DFT results

Within HSE06 on r2SCAN geometries, a Ga atom (bonded to 4 O; 3.92 Å from the defect) at an O vacancy holding one H (charge -1; as H on metal; the missing O was bonded to 1 In and 2 Zn; nearest metals Zn at 1.9 Å, In at 2.2 Å, Zn at 2.4 Å, Ga at 3.0 Å and Zn at 3.5 Å) in amorphous InGaZnO4 (a-InGaZnO4) (remark: such values missed their lab check; a learned potential made the glass; metals trap two of the electrons, and in HSE06 such forms are almost never as stable as charge +1) is found to have a ⁷¹Ga quadrupole coupling constant (C_Q) of 16.3 MHz.